beta-Ga₂O₃ [C2/m], calcium–vacancy defect pair (Ca_Ga–V_O), charge +3, spin 1, on the Ga site with 4 O at a mean 1.84 Å and the O site with 3 Ga at a mean 1.91 Å, about C1 symmetry, nucleus: Ga with 4 O at 1.83 to 1.85 Å, 3.32 Å from the atom with the most spin by r2SCAN on HSE06 geometries → ⁶⁹Ga quadrupolar coupling constant CQ 15.2 MHz, site spin magnetisation (Voronoi-cell integration) -0.004 electrons
GaF₃ in the amorphous phase, ligand transfer F* + SiHCl(CH3)2 → Cl* + SiHF(CH3)2, which hands Cl to a top Ga atom (originally bonded to 5 F), 1.39 nm² cell by r2SCAN+rVV10 (remark: this method missed its lab check on barriers; a more strongly bound state lies off this path; one site of one small amorphous model) → overall activation barrier including product desorption (maximum energy increase from any state to a subsequent one) 0.56 eV